Calculations on monoclinic BaSrPtO3 [C2/m, #12] with DFT (PBEsol) (remark: without LO-TO splitting) yield a highest optical phonon frequency at Γ of 621 cm^-1.

With DFT (PBEsol), we obtain for monoclinic LaYTl2Te2S2 [P2/m, #10] a V/N of 31.3 A^3/atom.

Calculations on CuCd2InSe4 [Cm] (+2% biaxial strain in the (010) plane) with BEEF-vdW yield a V/N of 29.1 A^3/atom.

With r²SCAN+D3(BJ)-ATM, we obtain for tetragonal Y2SiMoO8 [I-4, #82] (-1.2% biaxial strain in the (001) plane) a lowest optical-branch frequency at the BZ center (negative for an imaginary mode) of 78.50 cm^-1, a mean high-frequency relative permittivity of 4.309, a static refractive index n(0) averaged over directions of 2.076 and an extraordinary minus ordinary refractive index of -0.081.

Calculations on Mg3Ta2NbN6 [C2/m] with DFT-LDA yield a D(E) averaged from about 0.4 eV below to about 0.4 eV above EF of 0.312 states/eV per atom.

Calculations on AlGa3P2Sb2 [C2] (-2% biaxial strain in the (100) plane) with r2SCAN meta-GGA yield a lattice parameter a of 13.03 angstrom, a lattice constant b of 5.689 angstrom, a c-axis length of 5.687 angstrom, a theoretical density of 4.744 g/cm^3, an avg. NN distance rNN of 2.431 angstrom and a shortest Sb–neighbor distance in the first coordination shell of 2.612 angstrom.

Calculations on tetragonal ZnFeSe2 [P-4m2, #115] with HSE06 hybrid DFT (remark: not the ground state; doubtful: it includes the strain energy of another functional's geometry) yield a formation energy per atom of -0.59 eV/atom.

Calculations on tetragonal ordered CaS0.2Te0.8 [I-4m2, #119] with DFT-LDA yield a V/N of 34.9 A^3/atom.

With evGW0@r²SCAN, we obtain for Li2ScAlO4 [I-42m] a calculated band gap of 7.58 eV.

Calculations on tetragonal Mg2ScPb [P4/mmm, #123] (on the lattice of Mg2ScSn) with HSE06 hybrid DFT yield a lowest optical-branch frequency at the BZ center (negative for an imaginary mode) of 129.6 cm^-1.

Calculations on tetragonal LaCoNiB2 [I-4m2, #119] with SevenNet-0 (machine-learned potential) yield a Hill-averaged shear modulus GH of 48.45 GPa, a Hill-averaged Young's modulus of 130.0 GPa, a c11 of 246.2 GPa, a c12 of 88.69 GPa, a c13 of 97.50 GPa and a c33 of 180.8 GPa.

With DFT (PBEsol), we obtain for Sm2O2S [P-3m1] a calculated band gap of 0.00 eV.